Calculated properties

reaction Si<sub>2</sub>H<sub>6</sub>* → 2 SiH<sub>3</sub>* on Si-terminated NbSi<sub>2</sub>(10-12) precovered with 3.9 N(CH<sub>3</sub>)<sub>2</sub> per nm², cell cross-section 1.53 nm^2; RPBE//rev-vdW-DF2 (remark: the layer rearranges into a higher form than its reference, and a lower one may exist; an earlier saddle may be higher); reverse activation barrier from the separately adsorbed products: 0.72 eV; energy of the transition state relative to the gas-phase reactant: 1.47 eV
Si<sub>2</sub>H<sub>6</sub>_ads → 2 SiH<sub>3</sub>_ads on Ir(111) (initial acac coverage 3.1 nm⁻²), 1.61 nm² cell, acac: acetylacetonate; RPBE//rev-vdW-DF2 (remark: a bond is so stretched that an adsorbate may be little more than its pieces; the layer rearranges into a higher form than its reference, and a lower one may exist; the layer has a lower arrangement that the search missed; the search may have missed a lower arrangement of the layer; the path may rise further; only an estimate, as no saddle converged); reverse activation barrier from the separately adsorbed products: 2.80 eV